DFT results

We ran DFT-r2SCAN on La4RhAg2In in R-3m and found that its density of states within about 0.2 eV of the Fermi level is 0.646 states/eV per atom.
When TiHf₂TaSi₄ in Pmmm, #47 (under uniaxial strain of -0.75% in the [100] direction) is calculated with DFT-PBEsol, the density of states within about 0.2 eV of the Fermi level is 0.510 states/eV per atom, the energy relative to the unstrained cell is 0.471 meV/atom and the uniaxial stress, positive in tension is -1.214 GPa.